Simulation summary

Task: estimate the DFT-HSE06 result for a silicon dopant on a boron site neighboring a silicon dopant on an arsenic site in zinc-blende boron arsenide (in its lowest form at each charge) (remark: not checked against measurements).
Answer: relaxation volume in charge state 0 11.5 Å³, dE_f/dε for biaxial strain in the (001) plane, tension positive, q = 0 -159 meV/%, strain sensitivity of the defect formation energy under [110] uniaxial tensile stress, signed minimum over orientations (q = 0) -82 meV/% and rate of change of the formation energy with uniaxial-stress tensile strain along [110], q = 0, highest value over orientations -74 meV/%

Q: What does DFT-HSE06 give for a magnesium dopant on a silicon site neighboring a magnesium dopant on a silicon site in 4H-silicon carbide (space group P6₃mc, no. 186) (in its lowest form at each charge) (remark: the spin is unsure; not checked against measurements)?
A: The V_rel (q = -1, E_F = VBM) is 15.2 Å³, the relaxation volume (charge state -1, electron reservoir at the CBM) is 14.9 Å³, the biaxial strain coefficient of the formation energy ((001) plane, tensile strain positive) in charge state -1, Fermi energy at the valence-band maximum is -386 meV/%, the strain derivative of the defect formation energy for uniaxial stress along [100] (tensile strain positive), charge state -1, E_F at the VBM, minimum over defect orientations is -174 meV/% and the formation energy change per unit tensile strain under [100] uniaxial stress, highest value over orientations, q = -1, E_F at the valence band maximum is -133 meV/%.

Task: estimate the DFT-r2SCAN result for a silicon dopant on an yttrium site neighboring a nitrogen dopant on an oxygen site in bixbyite yttrium oxide (in its lowest form at each charge) (remark: not checked against measurements).
Answer: relaxation volume in charge state 0 -12.8 Å³, minimum dE_f/dε over defect orientations for biaxial tensile strain in the (001) plane, charge state 0 80 meV/%, (dE_f/dε_∥)_max over orientations, (001) biaxial strain, tension positive, q = 0 139 meV/%, strain sensitivity of the defect formation energy under [110] uniaxial tensile stress, signed minimum over orientations (q = 0) 10 meV/% and rate of change of the formation energy with uniaxial-stress tensile strain along [110], q = 0, highest value over orientations 63 meV/%

Q: What does DFT-r2SCAN give for interstitial boron (Bᵢ) diffusion in nickel monosilicide (NiSi) (space group Pnma, no. 62) (at the highest saddle for diffusion within the (001) plane, B next to 2 Ni and 3 Si, host Si displaced off the lattice sites) (remark: rough, from a coarse k-mesh)?
A: The Ω_rel is 9.0 Å³.